Calculated properties

Crystal	Functional	Remark	Result
P63/mmc Zn(0001) on P21/c LaTaO4(001)	r²SCAN+rVV10	this method failed a lab check: work of separation	interface separation energy 0.66 J/m²
TiSi2 on Ge(111)	r²SCAN with HSE06 band edges	-	electron injection barrier 0.61 eV; hole injection barrier 0.04 eV
Ti$_{3}$AlC$_{2}$ deposited on AlN (000$\bar{1}$)	r2SCAN	-	interface energy E$_{int}$ 0.02 J/m²
Pm-3n Mo3Ge(111) on P-3m1 HfS2(0001)	r²SCAN+rVV10	-	minimum distance across the interface d$_{min}$ 2.47 Å; interfacial dipole shift -1.12 eV
PdCu$_{3}$ deposited on O-terminated diamond (110)	r²SCAN with HSE06 band edges	this method failed its lab check	electron injection barrier 3.18 eV; hole injection barrier 2.12 eV
Mo (110)/rutile-type SnO$_{2}$ (101) interface	r²SCAN+rVV10	the interface didn't stay intact; this method failed a lab check: a work of adhesion's change between two substrates	work of interfacial separation per unit area 3.78 J/m²; W$_{ad}$ (capped at 2γ_metal) 3.78 J/m²; Young contact angle θ$_{Y}$ 83 degrees
Pn-3m Cu2O(110) on Fm-3m PbSe(110)	r²SCAN+rVV10 with HSE06 band edges	-	valence-band edge of Cu$_{2}$O above that of PbSe -0.19 eV
Sb (0001)/ZrO2-ended cubic perovskite-type BaZrO$_{3}$ (001) interface	r²SCAN+rVV10 with HSE06 band edges	-	electron injection barrier 2.32 eV
monoclinic TaON (11$\bar{1}$)/zinc-blende AgI (100) interface	r²SCAN+rVV10	-	interface separation energy 0.38 J/m²; minimum distance across the interface d$_{min}$ 2.29 Å; interfacial dipole shift -0.45 eV
monoclinic ScNbO$_{4}$ (11$\bar{1}$)/monoclinic HfO$_{2}$ (11$\bar{1}$) interface	r²SCAN+rVV10	-	interface separation energy 2.09 J/m²; minimum distance across the interface d$_{min}$ 2.02 Å; interfacial dipole shift 0.20 eV
Fddd TiSi2(111) on Cmc21 BaZnF4(110)	r²SCAN+rVV10 with HSE06 band edges	this method failed a lab check: a barrier's change between two metals on one substrate	electron injection barrier 3.05 eV; hole injection barrier 4.12 eV
tetragonal Ca$_{4}$Sb$_{2}$O (001)/tetragonal MgF$_{2}$ (100) interface	r²SCAN+rVV10	-	interface separation energy 0.82 J/m²; minimum distance across the interface d$_{min}$ 2.22 Å; interfacial dipole shift -0.55 eV
monoclinic SrNb$_{2}$O$_{6}$ (010)/cubic Ge (110) junction	r²SCAN+rVV10 with HSE06 band edges	-	valence-band edge of SrNb$_{2}$O$_{6}$ above that of Ge -4.37 eV; conduction-band edge of SrNb$_{2}$O$_{6}$ above that of Ge -0.54 eV
Ta$_{3}$Zr on a HfO$_{2}$ substrate	r2SCAN	a learned potential made the glass	work function of the separated electrode 3.594 eV; W$_{sep}$ (unrelaxed) 3.346 J/m²
tetragonal TiAl (101)/cubic BAs (110) interface	r²SCAN+rVV10	this method failed a lab check: work of separation	interface separation energy 2.68 J/m²
crystalline HfWN$_{2}$ on a ZrO$_{2}$ substrate, interfacial oxygen 4.5 nm⁻²	r2SCAN	a learned potential made the glass	work function of the separated electrode 5.718 eV